Computed values

Formula	Space group	Functional	Energy difference ΔE with respect to the wurtzite phase [meV/atom]
rock-salt CdS	Fm-3m	GGA-PBE	140.9